First-principles data

polar orthorhombic hafnium dioxide (space group Pca21, No. 29), Ti atom occupying a Hf lattice site next to a vacancy on the O sublattice, charge -2, spin 1, on the O site with 4 Hf at a mean 2.18 Å, about C1 symmetry, nucleus: O with 3 Hf at 2.03 to 2.13 Å, 3.18 Å from the atom with the most spin; DD-PBE0 on HSE06 geometries (remark: the electron may be partly the host's own); ¹⁷O isotropic hyperfine coupling constant -3.90 MHz; axial component of the ¹⁷O hyperfine tensor, (A∥ − A_iso)/2 -1.04 MHz; e²qQ/h for ¹⁷O 1.56 MHz; spin-up minus spin-down electron count in the atom's Voronoi cell 0.022 electrons
sapphire (aluminium oxide), Ca atom occupying an Al lattice site next to a Zr atom occupying an Al lattice site, charge +2, spin 1, about C1 symmetry, nucleus: O with 3 Al at 1.87 to 1.94 Å, 1 O at 2.13 Å and 1 Ca at 2.14 Å, 2.13 Å from the atom with the most spin; HSE06; ¹⁷O isotropic hyperfine coupling constant -33.9 MHz; axial component of the ¹⁷O hyperfine tensor, (A∥ − A_iso)/2 -36.8 MHz; e²qQ/h for ¹⁷O -6.98 MHz; η_EFG 0.28; spin-up minus spin-down electron count in the atom's Voronoi cell 0.441 electrons; site-projected net spin of s character (PAW sphere) 0.011 electrons
HfZrO4 (space group Pc), C on O's site next to Mg on Hf's site, polar orthorhombic phase, Hf and Zr in alternate (001) planes, charge +1, spin 1/2, on the O site with 2 Hf and 1 Zr at a mean 2.11 Å, about C1 symmetry, nucleus: O with 1 C at 1.38 Å, 1 Mg at 2.12 Å, 1 Zr at 2.31 Å and 1 Hf at 2.67 Å, 1.38 Å from the atom with the most spin; HSE06 (remark: this charge is never the stable one); ¹⁷O isotropic hyperfine coupling constant -17.6 MHz; axial component of the ¹⁷O hyperfine tensor, (A∥ − A_iso)/2 -19.9 MHz; e²qQ/h for ¹⁷O -7.44 MHz; η_EFG 0.29; spin-up minus spin-down electron count in the atom's Voronoi cell 0.111 electrons; site-projected net spin of s character (PAW sphere) 0.002 electrons
magnesia, N atom occupying an O lattice site next to a N atom occupying an O lattice site, charge -1, spin 1/2, about D2h symmetry, nucleus: O with 6 Mg at 2.05 to 2.16 Å, 3.02 Å from the atom with the most spin, mean of 4 alike; r2SCAN on HSE06 geometries (remark: in a test radical the isotropic part was over 25% off the all-electron value); ¹⁷O isotropic hyperfine coupling constant 3.15 MHz; axial component of the ¹⁷O hyperfine tensor, (A∥ − A_iso)/2 -0.36 MHz
m-zirconium oxide, Al atom occupying a Zr lattice site next to a Sc atom occupying a Zr lattice site, charge -1, spin 1/2, about C1 symmetry, nucleus: O with 3 Zr at 2.05 to 2.19 Å, 2.77 Å from the atom with the most spin; r2SCAN on HSE06 geometries (remark: this charge is never the stable one; in a test radical the isotropic part was over 25% off the all-electron value); ¹⁷O isotropic hyperfine coupling constant -10.3 MHz; axial component of the ¹⁷O hyperfine tensor, (A∥ − A_iso)/2 -7.80 MHz
β-gallia (space group C2/m, No. 12), Fe atom occupying a Ga lattice site next to an In atom occupying a Ga lattice site, charge 0, spin 5/2, on the Ga site with 6 O at a mean 2.00 Å and the Ga site with 6 O at a mean 2.00 Å, about C1 symmetry, nucleus: O with 2 Ga at 1.84 Å and 1 Fe at 1.97 Å, 1.97 Å from the atom with the most spin; DD-PBE0 on HSE06 geometries; ¹⁷O isotropic hyperfine coupling constant -15.8 MHz; axial component of the ¹⁷O hyperfine tensor, (A∥ − A_iso)/2 -1.94 MHz; e²qQ/h for ¹⁷O 6.01 MHz; spin-up minus spin-down electron count in the atom's Voronoi cell 0.103 electrons